Calculated properties

[r2SCAN+rVV10] monoclinic Sr2H3B5O11 [No. 5], substitutional nitrogen impurity at the oxygen site (NO) (site 6 of 6), 1 in 22: substitution energy E_sub = 5.12 eV
[LDA] enargite-type Cu3PSe4, substitutional cadmium impurity at the copper site (CdCu) (site 1 of 2), 1 in 12 (remark: doubtful: it includes the strain energy of another functional's geometry): substitution energy E_sub = 0.14 eV
[r²SCAN] cubic Co2FeSi [No. 225], substitutional rhenium impurity at the silicon site (ReSi), 1 in 8 (remark: doubtful): substitution energy E_sub = 3.01 eV
[r²SCAN] L12 TiPt3 [No. 221], substitutional niobium impurity at the titanium site (NbTi), 1 in 8: substitution energy E_sub = 1.34 eV
[MACE-MPA-0 (machine-learned potential)] hexagonal V3S4 [No. 176], substitutional nitrogen impurity at the sulfur site (N_S) (4-fold site), 1 in 16: substitution energy E_sub = 0.68 eV
[PET-MAD-S 1.6+D3(BJ) (machine-learned potential)] triclinic Ga2Al3N2P3 [No. 1], substitutional germanium impurity at the aluminum site (GeAl) (site 2 of 3), 1 in 9: substitution energy E_sub = 1.58 eV
[MACE-MPA-0 (machine-learned potential)] Y2HfN3 [P-3m1], Ta substituting for Hf, 1 in 4: substitution energy E_sub = 1.86 eV
[HSE06] trigonal Sn3Ge2Si7 [No. 156], substitutional lead impurity at the tin site (PbSn) (site 3 of 3), 1 in 9 (remark: doubtful: it includes the strain energy of another functional's geometry): substitution energy E_sub = 0.71 eV
[HSE06] D019 MoIr3, substitutional titanium impurity at the iridium site (TiIr), 1 in 18: substitution energy E_sub = -0.73 eV
[PBEsol] trigonal CsPbInCl6 [No. 149], substitutional aluminum impurity at the lead site (AlPb), 1 in 6: substitution energy E_sub = -0.11 eV
[r2SCAN-L] monoclinic Ni5Cu3In4 [No. 10], substitutional germanium impurity at the indium site (GeIn) (next to 3 Cu and 7 Ni), 1 in 8: substitution energy E_sub = -0.56 eV
[PBEsol] monoclinic PtPd3Sb [No. 12], substitutional indium impurity at the palladium site (InPd) (next to 6 Pd, 1 Pt and 5 Sb), 1 in 18: substitution energy E_sub = 0.02 eV
[r2SCAN+D3(BJ)] KSnFI2 [P21/m], Br substituting for I (5-fold site), 1 in 12: substitution energy E_sub = -0.40 eV
[r²SCAN] triclinic Na2ZrGe2O7 [No. 2], substitutional fluorine impurity at the oxygen site (FO) (site 4 of 7), 1 in 14: substitution energy E_sub = 0.72 eV
[PBEsol] orthorhombic CsLiHgSe2 [No. 67], substitutional indium impurity at the mercury site (InHg), 1 in 6: substitution energy E_sub = 0.83 eV
[HSE06] cubic CdSe [No. 225], substitutional nickel impurity at the cadmium site (NiCd), 1 in 16 (remark: doubtful: it includes the strain energy of another functional's geometry): substitution energy E_sub = 0.90 eV
[HSE06+D3(BJ)] rhombohedral Ti2PS2 [No. 166], substitutional vanadium impurity at the titanium site, 1 in 14 (remark: doubtful: it includes the strain energy of another functional's geometry): substitution energy E_sub = 0.91 eV
[mBEEF] tetragonal CeFe2P2 [No. 139], substitutional lanthanum impurity at the cerium site (LaCe), 1 in 5 (remark: doubtful: it includes the strain energy of another functional's geometry): substitution energy E_sub = 0.15 eV
[SOGGA11] orthorhombic Ga4NP2Sb [No. 25], substitutional selenium impurity at the antimony site (SeSb), 1 in 4: substitution energy E_sub = -0.97 eV
[vdW-DF-cx] orthorhombic RuAl2 [No. 70], substitutional lead impurity at the ruthenium site (PbRu), 1 in 8 (remark: doubtful: it includes the strain energy of another functional's geometry): substitution energy E_sub = 5.96 eV
[r2SCAN+rVV10] hexagonal NaBa3Ru2O9 [No. 194], substitutional iridium impurity at the ruthenium site (IrRu), 1 in 4 (remark: not the ground state; doubtful: it includes the strain energy of another functional's geometry): substitution energy E_sub = 0.78 eV
[HSE06] triclinic In6NP2As3 [No. 1], substitutional selenium impurity at the arsenic site (SeAs) (site 1 of 3), 1 in 12 (remark: doubtful): substitution energy E_sub = -0.83 eV
[r2SCAN+SOC] tetragonal Hf3Ge2 [No. 127], substitutional vanadium impurity at the germanium site, 1 in 12 (remark: doubtful: it includes the strain energy of another functional's geometry): substitution energy E_sub = 2.68 eV
[r²SCAN] cubic antiperovskite Ca3GeO [Pm-3m], Se substituting for O, 1 in 8: substitution energy E_sub = 5.22 eV